Simulation summary

When CsH3P2O7·H2O (P-1) is calculated with r²SCAN, the gap slope with pressure is 84.4 meV/GPa, the calculated gap slope with log volume is -1.59 eV, the calculated least direct gap slope with log volume is -1.65 eV and the hydrostatic bulk modulus is 18.9 GPa.
We ran r²SCAN on Nb4Rh5Zn (P4/mmm) and found that its mean Bader basin volume (Nb) is 13.5 Å³, its mean Bader basin volume (Rh) is 17.4 Å³ and its mean Bader basin volume (Zn) is 10.8 Å³.